HSE06-D3(BJ)//r2SCAN+rVV10 run on HfF4 (amorphous), ligand transfer F* + SiCl2(CH3)2 → Cl* + SiFCl(CH3)2, which hands Cl to a top Hf atom (originally bonded to 6 F), 1.39 nm² cell (remark: not checked against measurements; one site of one small amorphous model) finished: adsorption energy E_ads prior to reaction, with negative values for exothermic adsorption = -0.80 eV, reaction energy ΔE = E(separated products) − E(separated reactants) = -0.27 eV, reaction energy with products still adsorbed, relative to the separated reactants = -0.98 eV, energy of the desorbed gaseous product relative to its adsorbed state = 0.70 eV
r2SCAN-D4//ωB97X-D3(BJ) run on reaction CHF=CF(g) → C2F2(g) + H(g), parent molecule: 1,2-difluorovinyl radical (remark: not checked against measurements) finished: bond dissociation energy D_0 = 3.00 eV
r2SCAN-D4//PBE0-D3(BJ) run on gas-phase reaction BMe3(AsH3) → BMe3 + AsH3 (remark: this method missed its lab check; a ligand is only loosely held) finished: bond strength as the dissociation enthalpy at T = 298 K = 3.1 kJ mol⁻¹
r2SCAN+rVV10 run on Ag ad-cluster of 4 atoms on Ru(0001), lowest form found, unreacted with the surface (remark: this method missed its lab check; the program warned about an electronic state) finished: −E_form per atom of the adsorbed cluster, relative to isolated adatoms (positive = stable) = 0.14 eV, adatom detachment energy (one atom, final state an isolated adatom) = 0.22 eV, E_f/atom, referenced to the bulk metal = 0.02 eV, average energy per atom needed to remove all atoms of the cluster from the surface to vacuum as free atoms = 3.16 eV, energy required to break up into separate 2- and 2-atom clusters on the surface = 0.34 eV
ωB97M-V/SMD//B3LYP-D4 run on aqueous cleavage of the Hf-O bond of HfF3-OSi(OH)3 (a cluster model of a silicate of Hf) by acid hydrolysis with H3O⁺, 3 further explicit waters, etchant at 1 mol/L, hydrolysis (remark: this method missed its lab check; the metal has fewer neighbors than in many solids, so may react far more easily than its film; the metal may hold too few waters; ωB97M-V's barriers on metals are below measured ones; forms with a further bridge, which can be much lower, were left out) finished: effective activation Gibbs energy at 25 °C (maximum rise above the lowest preceding minimum, reactants included) = 28.2 kJ mol⁻¹, log10 k (Eyring, per bond, k in s⁻¹, 25 °C, 1 M etchant) = 7.8
r2SCAN ΔSCF on r2SCAN+rVV10 geometries run on bare (110) face of RuAl, surface Ru atom (bonded to 6 Al and 4 Ru, and to F of the adsorbate; level with the adsorbate-free surface's top heavy atom; one of 2 alike) beside reacted F2 (split into 2 × F (on Al and Ru)), coverage 1.00 per nm² (remark: its lab check passed, but had no case like this; its calibration, in a metal, may not carry over; other products may be lower) finished: Ru 3d5/2 BE (vs. EF, one-point calibration to experiment) = 278.54 eV
transition-state theory on optB88-vdW//r2SCAN+rVV10 run on clean tungsten (110) surface, reaction HfI4 → HfI3* + I* at a full inhibitor layer of acetylacetone (enol) (bound by Hacac → C5H7O2* + ½ H2; 2.7 per nm²), 1.48 nm² cell, gas at 10 Pa (remark: not checked against measurements; from a constrained structure, not a true saddle; with estimated vibrations) finished: lg(k/s⁻¹) for the reaction starting from the adsorbed state, 250 °C = -4.2
ωB97M-V//ωB97X-D3(BJ) run on gas-phase dissociation HfCl3(StBu)⁻ → HfCl2(StBu)⁻ + Cl (remark: not checked against measurements; a ground state's spin is unsure; spin-contaminated) finished: dissociation energy (T = 0 K) = 5.31 eV